Computed values

According to r2SCAN meta-GGA, AsCu3Mg2O6 in C2/m, No. 12 has a net magnetic moment μ of 0.00 μB per atom. At the r2SCAN meta-GGA level, As2CsPd4 in Cmmm, No. 65 shows a net magnetic moment μ of 0.00 μB per atom. According to DFT (PBEsol), C4Hf3U in Cmmm, No. 65 has a net magnetic moment μ of 0.00 μB per atom. At the r2SCAN meta-GGA level, ReTc3O in P-3m1 shows a net magnetic moment μ of 0.00 μB per atom.